Computed values

formula, symmetry, method, result
TiWNbC3, "P3m1, #156", HSE, density of states within about 0.2 eV of the Fermi level 0.270 states/eV per atom; shear modulus (Hill average) 228.8 GPa; Young's modulus (Hill average) 559.4 GPa; elastic constant C11 637.0 GPa; elastic constant C12 168.4 GPa; elastic constant C13 204.4 GPa
RuZnGa2, "P4/mmm, #123", AM05, density of states within about 0.2 eV of the Fermi level 0.503 states/eV per atom; mean Fermi velocity 4.887 10⁵ m/s
CaLi2In, "Fm-3m, #225", WC, density of states within about 0.2 eV of the Fermi level 0.664 states/eV per atom; mean Fermi velocity 4.026 10⁵ m/s
NiGeSb, "R-3m, #166", LDA, density of states within about 0.2 eV of the Fermi level 0.333 states/eV per atom